| Formula | Case | Method | Remark | log10 of the Ru(0001)/HfO₂ uptake rate ratio at 250 °C | log10 of the Ru(0001)/HfO₂ uptake rate ratio at 350 °C |
|---|---|---|---|---|---|
| bare Ru(0001) versus amorphous HfO2 with 6.7 OH per nm² | initial uptake of tetrakis(tert-butoxo)hafnium after the inhibitor bis(dimethylamino)dimethylsilane (100 Pa; a full layer wherever it stays), precursor at 10 Pa | transition-state theory on optB88-vdW//r2SCAN+rVV10 (no better than guessing on published processes) | r2SCAN+rVV10 missed its lab check on sticking probabilities; first steps on ideal surfaces, not a film's selectivity; one patch of a glass that a learned potential made; this approach missed its lab check on selectivity; uptake on HfO2 is rough; uptake on Ru(0001) may be too high | -7.6 | -6.5 |